Relaxed structures from a DFT study of a vacancy of Ga next to a vacancy of P in GaP (F-43m)

They can include metastable forms, forms that only their symmetry keeps from distorting, and reference structures, such as a clean host or a free molecule. Many lattices were held, and may come from another functional. Learned potentials proposed many of the starting structures, and made any amorphous part.

A supercell with the defect (107 Ga and 107 P atoms), relaxed in r2SCAN:
214
Lattice="0 0 16.3558 0 16.3559 0 -16.3559 0 0" pbc="T T T"
Ga -10.922 5.435 0.005
Ga -0.01 10.875 0.01
Ga -5.481 16.347 0.009
Ga -13.714 2.642 0.069
P -15.145 1.219 1.244
P -4.098 1.413 1.303
P -14.944 12.26 1.303
P -9.552 1.368 1.358
P -12.288 4.068 1.352
P -6.827 4.102 1.35
P -1.355 4.072 1.356
P -14.987 6.804 1.359
P -9.546 6.811 1.358
P -4.087 6.809 1.362
P -12.255 9.531 1.351
P -6.821 9.535 1.366
P -1.358 9.51 1.359
P -9.549 12.27 1.361
P -4.095 12.26 1.38
P -12.286 15.003 1.353
P -6.846 14.998 1.357
Ga -13.656 0.114 2.622
Ga -16.245 2.704 2.627
Ga -8.202 0.015 2.728
Ga -10.916 2.736 2.724
Ga -5.473 2.757 2.723
Ga -13.62 5.44 2.725
Ga -2.705 5.438 2.705
Ga -8.183 5.458 2.727
Ga -16.341 8.155 2.729
Ga -10.899 8.173 2.728
Ga -5.446 8.173 2.721
Ga -13.6 10.883 2.724
Ga -8.184 10.911 2.72
Ga -2.706 10.866 2.706
Ga -10.92 13.653 2.703
Ga -5.49 13.651 2.705
Ga -2.995 0.329 2.993
Ga -16.027 13.36 2.996
P -12.266 1.362 4.086
P -6.819 1.37 4.084
P -1.305 1.412 4.098
P -14.994 4.093 4.088
P -9.541 4.092 4.088
P -4.085 4.096 4.084
P -12.263 6.815 4.088
P -6.812 6.819 4.087
P -1.362 6.808 4.088
P -14.985 9.537 4.085
P -9.537 9.545 4.087
P -4.084 9.546 4.085
P -12.26 12.272 4.084
P -6.81 12.272 4.084
P -1.379 12.259 4.097
P -9.549 14.995 4.086
P -4.094 14.976 4.095
P -14.944 15.053 4.096
Ga -10.906 0.013 5.446
Ga -13.623 2.733 5.438
Ga -16.344 5.451 5.448
Ga -2.72 8.172 5.447
Ga -5.449 10.907 5.449
Ga -8.184 13.636 5.445
Ga -5.479 0.022 5.478
Ga -8.184 2.734 5.456
Ga -2.724 2.757 5.473
Ga -10.904 5.451 5.455
Ga -5.452 5.455 5.452
Ga -13.621 8.171 5.457
Ga -8.177 8.179 5.451
Ga -16.333 10.876 5.48
Ga -10.901 10.905 5.451
Ga -13.6 13.632 5.472
Ga -2.705 13.65 5.49
Ga -0.01 16.346 5.481
P -14.989 1.367 6.81
P -9.542 1.366 6.818
P -4.085 1.37 6.819
P -12.267 4.088 6.818
P -6.814 4.093 6.815
P -1.351 4.101 6.827
P -14.989 6.814 6.819
P -9.538 6.817 6.814
P -4.087 6.819 6.813
P -12.262 9.542 6.814
P -6.81 9.545 6.81
P -1.366 9.533 6.822
P -14.985 12.271 6.819
P -9.537 12.269 6.811
P -4.084 12.271 6.81
P -12.255 15.005 6.825
P -6.821 14.989 6.821
P -1.358 14.997 6.846
Ga -13.632 0.004 8.187
Ga -8.185 0.008 8.185
Ga -2.728 0.015 8.201
Ga -16.351 2.723 8.188
Ga -10.91 2.726 8.186
Ga -5.456 2.734 8.185
Ga -13.63 5.445 8.186
Ga -8.18 5.453 8.181
Ga -2.727 5.457 8.184
Ga -16.347 8.169 8.187
Ga -10.903 8.175 8.181
Ga -5.451 8.179 8.177
Ga -13.621 10.899 8.184
Ga -8.177 10.904 8.176
Ga -2.72 10.909 8.184
Ga -16.341 13.627 8.201
Ga -10.899 13.628 8.182
Ga -5.446 13.635 8.183
P -6.818 1.366 9.542
P -9.543 4.09 9.543
P -4.087 4.092 9.542
P -12.266 6.813 9.543
P -6.814 6.817 9.539
P -1.356 6.808 9.548
P -14.989 9.537 9.542
P -9.539 9.541 9.539
P -4.087 9.543 9.537
P -12.263 12.268 9.541
P -6.812 12.269 9.537
P -1.362 12.268 9.548
P -9.546 14.998 9.545
P -4.087 14.994 9.547
P -12.273 1.366 9.551
P -1.358 1.367 9.552
P -14.99 4.082 9.551
P -14.987 14.996 9.551
Ga -16.348 0.007 10.928
Ga -5.446 0.012 10.905
Ga -13.649 2.706 10.935
Ga -8.185 2.726 10.91
Ga -2.723 2.735 10.917
Ga -10.911 5.444 10.912
Ga -0.004 5.432 10.924
Ga -5.454 5.451 10.905
Ga -13.63 8.17 10.911
Ga -8.18 8.175 10.903
Ga -2.727 8.172 10.899
Ga -16.344 10.908 10.905
Ga -10.904 10.901 10.904
Ga -5.452 10.904 10.901
Ga -13.62 13.631 10.915
Ga -8.183 13.628 10.898
Ga -2.705 13.651 10.918
Ga -10.922 16.351 10.921
P -15.001 1.354 12.304
P -9.552 1.366 12.272
P -4.085 1.36 12.266
P -12.273 4.083 12.273
P -6.817 4.088 12.268
P -1.35 4.065 12.29
P -14.99 6.804 12.273
P -9.543 6.813 12.266
P -4.087 6.814 12.264
P -12.267 9.538 12.267
P -6.814 9.541 12.263
P -1.35 9.529 12.255
P -14.994 12.268 12.263
P -9.541 12.268 12.263
P -4.085 12.271 12.26
P -12.288 15.004 12.287
P -6.827 15.005 12.254
P -1.355 15 12.283
Ga -8.188 0.005 13.632
Ga -10.935 2.707 13.649
Ga -5.437 2.733 13.623
Ga -13.649 5.421 13.649
Ga -8.185 5.445 13.63
Ga -2.723 5.439 13.621
Ga -16.351 8.168 13.633
Ga -10.91 8.17 13.63
Ga -5.456 8.171 13.622
Ga -13.623 10.918 13.623
Ga -8.185 10.899 13.622
Ga -2.725 10.882 13.599
Ga -10.916 13.632 13.62
Ga -5.474 13.632 13.599
Ga -2.623 0.111 13.655
Ga -0.066 2.639 13.717
Ga -16.245 13.729 13.652
Ga -13.714 16.287 13.714
P -1.305 12.258 14.943
P -4.098 15.053 14.943
P -12.305 1.355 15.001
P -6.812 1.368 14.988
P -15.001 4.052 15.002
P -9.552 4.084 14.99
P -4.085 4.09 14.995
P -12.273 6.805 14.99
P -6.818 6.814 14.99
P -1.358 6.804 14.989
P -14.988 9.546 14.989
P -9.542 9.538 14.99
P -4.085 9.537 14.986
P -12.266 12.27 14.994
P -6.819 12.272 14.986
P -9.552 14.998 14.987
P -1.241 1.21 15.145
P -15.144 15.112 15.137
Ga -2.995 13.362 16.027
Ga -2.622 2.7 16.245
Ga -13.656 13.734 16.242
Ga -10.929 0.009 16.347
Ga -16.348 5.428 16.349
Ga -5.446 5.451 16.343
Ga -8.185 8.171 16.347
Ga -2.728 8.155 16.341
Ga -10.906 10.91 16.343
Ga -5.479 10.878 16.334
Ga -8.202 13.628 16.34
Ga -8.188 2.724 16.351
Ga -13.632 8.169 16.352
